We ran r2SCAN meta-GGA on Co3Mo3Nb [P-6m2] (uniaxial strain ∥ [11-20]: -0.75%) and found that its unit-cell edge length c is 4.762 Å, its crystal density is 9.885 g/cm3, its average nearest-neighbour interatomic distance is 2.457 Å, its minimum distance from Nb to its nearest neighbors is 2.744 Å, its maximum distance from Nb to its first-shell neighbors is 3.002 Å and its mean transverse normal strain is 0.213 %.
When Cs3O4Ru [I4/mmm] is calculated with DFT (PBEsol), the V/N is 22 Å^3/atom.